We ran DFT-r2SCAN on chalcopyrite beryllium silicon nitride (I-42d) and found that its a is 4.050 Å, its lattice parameter c is 8.116 Å, its calculated density is 3.248 g/cm^3 and its average nearest-neighbor distance ⟨d_NN⟩ is 1.748 Å. When BeSiN2 (wurtzite, P63mc) is measured, the density is 3.12 g/cm³ (pycnometric). When ZrWS₂Te₂ (P3m1) is calculated with rVV10 (remark: without LO-TO splitting), the highest Γ-point phonon frequency is 351 cm-1. When BaRu₂AsP (I4mm) is calculated with DFT-PBEsol, the (ρλ)_ab is 22.23 10⁻¹⁶ Ω m², the out-of-plane (c-axis) ρλ product is 29.64 10⁻¹⁶ Ω m², the Hill-averaged Poisson ratio is 0.269, the longitudinal sound speed in the polycrystalline material is 4.639 km/s, the S-wave velocity of the polycrystalline material is 2.609 km/s and the elastic Debye temperature θ_D is 318.7 K. When HfNb₂C₃ (P-3m1) is calculated with DFT-HSE06 (remark: doubtful: it includes the strain energy of another functional's geometry), the ΔH_f is -0.83 eV/atom. We ran DFT (LDA) on Ba₂AlTaO₆ (barium aluminum tantalate) (Fm-3m) and found that its theoretical electronic band gap is 3.66 eV. When AgZnInTe2Se (P1) is calculated with DFT-r2SCAN, the ΔH_f is -0.48 eV/atom. We ran LDA (VWN) on Ti₂SiC (P4/mmm) and found that its electronic density of states near the Fermi level (within about 0.4 eV) is 0.273 states/eV per atom. When BaLaSn₂O₆ (Fm-3m) is calculated with DFT (LDA) (remark: doubtful: the average over energy may be far from the value at the Fermi level itself, and can even change the other way), the electronic density of states near the Fermi level (within about 0.2 eV) is 1.079 states/eV per atom. When Ta₂AlSn₃ (Fmm2) is calculated with DFT (LDA) (remark: doubtful: it includes the strain energy of another functional's geometry), the energy of mixing ΔE_mix (reference states: TaSn₂ and TaAl₂, both in space group I4/mcm) is 44.62 meV per atom. When KTe (dipotassium ditelluride) (Pbam) (-1.6% biaxial strain in the (001) plane) is calculated with DFT (LDA), the theoretical E_g^dir is 0.977 eV. We ran DD-PBE0 on AlGaSe2 (Cm) (on the lattice of AlGaTe2) and found that its theoretical electronic band gap is 2.08 eV. When ScIn2AlN4 (Cmmm) is calculated with revTPSS (remark: doubtful), the directional harmonic mean hole mass ⟨1/m_h*⟩⁻¹ is 0.445 m₀.